[r2SCAN] K2Ni2Nb4O13 (C2/m): magnetic moment = 0.19 Bohr magnetons per atom
[PBEsol] MnFePt6 (P4/mmm), +1% uniaxial strain along [110]: magnetic moment = 1.07 Bohr magnetons per atom
[MACE-MPA-0 (machine-learned potential)] HfTiV2O8 (Cm): atomic volume = 12.9 Å^3/atom
[rev-vdW-DF2] marcasite-type RuSb2 (Pnnm) (remark: without LO-TO splitting): highest Γ-point phonon frequency = 232 cm⁻¹
[PBEsol] CoGe3Ni2Si3 (I-4m2): D(E) averaged from about 0.2 eV below to about 0.2 eV above E_F = 0.236 states/eV per atom
[rVV10] CuSnO2 (P4mm): atomic volume = 16.2 Å^3/atom
[PBEsol] Mg2CdZnO4 (P3m1), (11-20)-plane biaxial strain: -2%: lattice parameter a = 3.294 Å, c-axis length = 10.54 Å, crystallographic density D_x = 4.767 g/cm^3, avg. NN distance r_NN = 1.980 Å, distance from oxygen to the closest atom in its first coordination shell = 1.947 Å, longest O–neighbour distance in the first coordination sphere = 2.195 Å
[r2SCAN+rVV10] K2SbNbO6 (Pm), +4.5% shear strain between [100] and [010] (remark: doubtful): direction-averaged hole mass m_h (harmonic mean) = 1.266 m_0
[MACE-MPA-0 (machine-learned potential)] TiWMoSi6 (Fmm2): wavenumber of the lowest-lying optical phonon at the Brillouin zone centre (negative if imaginary) = 137.1 cm⁻¹
[HSE06] InAl2As2Sb (Imm2), -2% uniaxial strain along [001]: calculated lowest direct band-gap energy E_dir = 1.150 eV
[PBEsol] B2 AlRu (Pm-3m) (remark: without LO-TO splitting): highest Γ-point phonon frequency = 322 cm⁻¹
[rigid-ion Morse (force field)] Ba2SrTi3O9 (P4mm), biaxially strained by +1.5% in the (100) plane, cell otherwise fixed (remark: doubtful): energy difference ΔE with respect to the unstrained lattice = 6.065 meV per atom, mean in-plane stress σ_∥ (positive = tensile) = 4.949 GPa
[r2SCAN] Ta2Si4C5 (R-3m) (remark: doubtful: it includes the strain energy of another functional's geometry): formation enthalpy = -0.08 eV/atom
[PBE] Hf3Ta2WN6 (P-6), +1.2% axial strain in the [1-100] direction: D(E) averaged from about 0.4 eV below to about 0.4 eV above E_F = 0.232 states/eV per atom, energy difference ΔE with respect to the unstrained lattice = 1.945 meV per atom, uniaxial stress σ (positive in tension) = 4.511 GPa
[PBEsol] In6N3P2As (P3m1): formation enthalpy = 0.07 eV/atom
[PBE] TiTa5Ru6 (P2/m), at 6 GPa: atomic volume = 15.4 Å^3/atom
[PBEsol] luzonite-type Ga3InAs4: calculated Vickers hardness (empirical relation) = 5.532 GPa, longitudinal wave speed c_L in a polycrystal = 4.555 km/s, isotropic aggregate V_S = 2.607 km/s, Debye temperature from elastic constants = 298.9 K
[PBEsol] In3Al2Sb5 (I-4m2): crystallographic density D_x = 5.161 g/cm^3, avg. NN distance r_NN = 2.748 Å, lattice parameter a = 4.513 Å, c-axis length = 31.82 Å, mean Sb-site bond distance (CN = 4) = 2.762 Å
[PBEsol] NbWMo2 (Pm), +1% biaxial strain in the (001) plane: atomic volume = 16.1 Å^3/atom
[HSE06] SnGeS4, two-dimensional crystal: calculated lowest direct band-gap energy E_dir = 1.966 eV
[PBEsol] Cu2SeTe (P-6m2), -0.8% uniaxial strain along [0001] (remark: without LO-TO splitting): highest Γ-point phonon frequency = 194 cm⁻¹
[PBEsol] ZnSe (P42/mnm): G_VRH = 18.69 GPa, E_VRH = 50.73 GPa, C11 = 71.16 GPa, C12 = 51.49 GPa, C13 = 45.58 GPa [measured: ZnSe (F-43m): shear modulus = 28.5 GPa (polycrystal), Young's modulus = 70.3 GPa (polycrystal, CVD material)]
[PBE] MnS (P63/mmc), -3.6% axial strain in the [0001] direction: magnetic moment = 0.00 Bohr magnetons per atom
[PBE] YSc3O6 (R3): effective mass of electrons = 1.66 m_0